Simulation summary

Pt2MnMgSr in I-4m2, No. 119 was studied in r2SCAN (remark: not the ground state), where its lowest optical phonon at the zone centre (negative if imaginary) equals 88.00 cm⁻¹.
Within EAM (force field), B2 AlPd (ε_biax = +2.4% in the (001) plane) is found to have a lowest optical phonon at the zone centre (negative if imaginary) of 205.1 cm⁻¹.
Within r2SCAN, Tl4LiF5 in I4/m, No. 87 is found to have a lowest optical phonon at the zone centre (negative if imaginary) of 39.23 cm⁻¹, a mean electronic relative permittivity of 4.142 and a long-wavelength refractive index (mean over directions) of 2.035.
In3Os in P42/mnm, No. 136 was studied in PET-OMat-S (machine-learned potential), where its lowest optical phonon at the zone centre (negative if imaginary) equals 48.85 cm⁻¹.
Fe2MnTi3 in P4/mmm, No. 123 (at 2 gigapascals) was studied in PBEsol, where its lowest optical phonon at the zone centre (negative if imaginary) equals 115.8 cm⁻¹.
Zn2HgMgSe4 in P-4m2, No. 115 (ε_biax = -1.5% in the (001) plane) was studied in PET-OMat-S (machine-learned potential), where its lowest optical phonon at the zone centre (negative if imaginary) equals 29.54 cm⁻¹.
SnGe3S2Se2 in R3m (-1% biaxial strain in the (0001) plane) was studied in PBEsol, where its lowest optical phonon at the zone centre (negative if imaginary) equals 54.92 cm⁻¹.
SrBeSbH in P3m1 (-3% uniaxial strain along [0001]) was studied in PET-MAD-S 1.6 (machine-learned potential), where its lowest optical phonon at the zone centre (negative if imaginary) equals 127.7 cm⁻¹.
Within PBEsol, Ca2SrBaO2S2 in P3m1, No. 156 is found to have a lowest optical phonon at the zone centre (negative if imaginary) of 52.53 cm⁻¹.
Zn2CuMg in P4/mmm, No. 123 was studied in PET-OMAD-S (machine-learned potential), where its lowest optical phonon at the zone centre (negative if imaginary) equals 130.1 cm⁻¹.
ZrSrSi2O7 in C2, No. 5 (biaxially strained by +2% in the (001) plane, cell otherwise fixed) was studied in r2SCAN, where its lowest optical phonon at the zone centre (negative if imaginary) equals 47.69 cm⁻¹, its mean electronic relative permittivity equals 3.184 and its long-wavelength refractive index (mean over directions) equals 1.784.
Within r2SCAN, AuKC2 in P42/mmc, No. 131 (ε_biax = -1.2% in the (001) plane) is found to have a lowest optical phonon at the zone centre (negative if imaginary) of 25.34 cm⁻¹, a mean electronic relative permittivity of 4.088, a long-wavelength refractive index (mean over directions) of 2.022 and a birefringence (extraordinary less ordinary index) of -0.416.